Calculated properties

r²SCAN gives Pt9In2Sn (P4/mmm) (remark: metallic, and in good metals electrons carry most of the heat) a bulk modulus divided by modulus of rigidity of 3.10, a longitudinal elastic wave velocity (vl) of 4.19 km s⁻¹, a transverse speed of sound of 1.99 km s⁻¹, a mean sound velocity vm of 2.24 km s⁻¹, a T_Debye of 263 K and a κ_min of 0.71 W/mK. r2SCAN+rVV10 predicts that Rb2ThCl4F2 (C2/m) has a volume of 27 Å^3/atom. r2SCAN+rVV10 predicts that Ge1 K1 Se3 V1 (No. 11) has an average spin moment per V atom including induced moments of 2 Bohr magnetons. r²SCAN gives Br1 O4 Y3 (No. 63) a Bader volume averaged over Y sites of 13.4 Å^3, a Bader volume averaged over O sites of 15.8 Å^3 and a Bader volume averaged over Br sites of 34.9 Å^3. r²SCAN gives Al1 Pt4 Y1 Zn2 (No. 166) an imaginary dielectric function ε2 (interband only) at 3 eV of 8.6 and an imaginary dielectric function ε2 (interband only) at 5 eV of 6.2. r2SCAN+rVV10 predicts that Cu2 O4 S1 (No. 70) has a linear pressure coefficient of Eg of -38.1 meV/GPa, a calculated hydrostatic deformation potential of the gap (dE_g/dlnV) of 1.78 eV, a calculated volume deformation potential of the minimum direct band gap of 1.82 eV and a bulk modulus under hydrostatic loading of 46.7 GPa. r²SCAN gives ScCo6Ge4Si2 (P6/mmm) an occupation n_3d per Sc atom of 2.1, an occupied Sc 3d band centre relative to EF of -3.00 eV, an occupation n_3d per Co atom of 8.0, an occupied Co 3d band centre relative to EF of -1.94 eV, an occupation n_4s per Ge atom of 1.4 and an occupied Ge 4s band centre relative to EF of -9.50 eV. r2SCAN+rVV10 predicts that CdGaCl3 (Pnma) has a distance to the convex hull of 66 meV per atom, a cohesive energy of the solid of 2.83 eV atom⁻¹ and a theoretical density of 3.85 g/cm3. r2SCAN+U+rVV10 predicts that Ag3 Cl7 Mo1 (No. 8) has an electron density-of-states effective mass of 1.3 m_e, an effective conduction band density of states (300 K) of 3.7e+19 per cm³, a gap to the next-higher conduction band in the same spin channel of 2.63 eV, a spin splitting between the conduction band edges of 2.02 eV, a hole eff. mass of 4.8 m_e and a hole DOS effective mass of 4.2 m_e. r2SCAN+U gives Cr3 O24 P6 W1 (No. 1) a minimum P–O interatomic distance of 1.50 Å, a minimum Cr–O interatomic distance of 1.83 Å and a minimum W–O interatomic distance of 1.88 Å. r²SCAN gives Cu1 O5 Rh1 Sr2 (No. 36) an average spin moment per Cu atom including induced moments of 0.67 Bohr magnetons and an average spin moment per Rh atom including induced moments of 0.83 Bohr magnetons. r²SCAN predicts that Ca8AgSn2 (C2/m) has a real part of the dielectric function at 633 nm of -1.3 and an imaginary dielectric function ε2(633 nm) of 13. HSE gives Be2 Na4 O5 Rb2 (No. 136) a calculated smallest direct gap of 4.14 eV and a calculated band gap including spin-orbit coupling of 4.14 eV. r²SCAN gives Pd2Ag3Au2 (C2/m) a ħω_p (intraband, unscreened) of 6.07 eV, an unscreened plasma energy (minimum over polarisation directions) of 5.29 eV, a −Re(ε)/Im(ε) at a wavelength of 633 nm of 0.54, a solar absorptance αs (opaque) of 33 %, a visible transmittance T_vis at a film thickness of 10 nm of 33 % and a spectral width of the hyperbolic regime of 0.00 eV. r²SCAN gives Ca1 Cs3 O8 V2 (No. 12) a calcium electric field gradient (Vzz) of 0.53 ×10²¹ V/m², an asymmetry parameter of the electric field gradient at Ca of 0.38, a Ca quadrupolar coupling constant CQ (absolute value) of 0.523 MHz, a highest ν_NQR(Ca) of 0.110 MHz, a vanadium electric field gradient (Vzz) of -0.82 ×10²¹ V/m² and an asymmetry parameter of the electric field gradient at V of 0.44. r2SCAN+U predicts that Ag2 F6 Fe1 (No. 136) has a net magnetization of 0.4 μ_B/atom. HSE gives O1 P1 Rh1 U1 (No. 129) a calculated bandgap energy of 0.0 eV. r²SCAN predicts that Hf5Ru6Al (Immm) has a calculated band gap including spin-orbit coupling of 0.00 eV. r²SCAN predicts that As3 La2 Pt4 Zn1 (No. 115) has an electronic density of states N(EF) with SO coupling of 0.47 per eV per atom. r²SCAN predicts that Sr2TcO3N (Cmcm) has an electron density-of-states effective mass of 4.2 m_e, an effective conduction band density of states (300 K) of 2.1e+20 per cm³, a gap to the next-higher conduction band in the same spin channel of 0.19 eV, a hole eff. mass of 0.60 m_e, a hole DOS effective mass of 6.2 m_e and an effective density of states in the valence band at 300 K of 3.8e+20 per cm³. r²SCAN gives Au2 Mg7 Sn1 (No. 139) (remark: metallic, and in good metals electrons carry most of the heat) a bulk modulus divided by modulus of rigidity of 1.94, a longitudinal elastic wave velocity (vl) of 4.28 km s⁻¹, a transverse speed of sound of 2.36 km s⁻¹, a mean sound velocity vm of 2.63 km s⁻¹, a T_Debye of 281 K and a κ_min of 0.64 W/mK. r2SCAN+rVV10 gives Te2 Zr1 (No. 186) a spectral width of the hyperbolic regime of 0.04 eV and a mean imaginary part of the interband dielectric function from 800 to 2500 nm of 15. r²SCAN gives HgIn (R-3m) a Hg 5d contribution to N(EF) in states per eV per Hg atom of 0.021, an In 5s contribution to N(EF) in states per eV per In atom of 0.10 and an In 5p contribution to N(EF) in states per eV per In atom of 0.57. r²SCAN gives Al1 Ti1 V1 (No. 194) a D(EF) of 0.39 per eV per atom.